Calculated properties

| Compound | Symmetry | Method | Result |
|---|---|---|---|
| rhombohedral TlHoO₂ | R3̄m | DFT (r2SCAN) | modulus of rigidity (G) 43 GPa; Young's modulus 113 GPa |
| monoclinic Cu₂CdGeSe₃S | Cm | hybrid DFT (HSE06) | computed direct gap Eg^dir 1.05 eV; computed band gap in the presence of spin-orbit coupling 1.01 eV |
| Bi2Ti2O7 | Fd-3m | r2SCAN+U | volume 12.5 Å3/atom |
| tetragonal La₄Pd₂ThTe₈ | I4̄ | G0W0 from r2SCAN (with r2SCAN's spin-orbit coupling added) | computed minimum direct band gap (G0W0+SOC) 1.50 eV; computed difference between the direct and fundamental band gaps (G0W0+SOC) 0.03 eV |